Computed values

HfZrN2 (P-6m2), (11-20) surface, 6.3 Å film | DFT (PBEsol) | nearest-neighbor distance averaged over all atoms: 2.126 Å | vertical distance between the film's topmost and bottommost nuclei: 4.699 Å | shortest interatomic distance: 2.059 Å
RbAuIBr2 (P-1, triclinic), neutral Au-on-I antisite defect (AuI), 30-atom host supercell | r2SCAN meta-GGA | average outward breathing displacement of the defect's nearest neighbours: -0.359 Å | maximum displacement of a host atom from its unrelaxed position: 0.954 Å